| crystal | case | theory | remark | initial-state In 1s binding-energy shift (relative to its element's mean in the defect-free film) [eV] | initial-state In 1s binding-energy shift (relative to the same atom without the defect) [eV] |
|---|---|---|---|---|---|
| low-density a-InGaZnO4 model with ρ = 4.75 g·cm⁻³ | In atom (bonded to 5 O; 2.56 Å from the defect) at an O vacancy (charge +2; the missing O was bonded to 3 In; nearest metals In at 2.2 Å, In at 2.3 Å, In at 2.6 Å, Ga at 3.3 Å and Zn at 3.7 Å) | r²SCAN | not checked against measurements; a learned potential made the glass; includes a lasting rearrangement of the glass; without the cell's charged background, about 0.2 eV higher per unit of positive charge; with the core hole its sign may differ | 0.90 | 0.75 |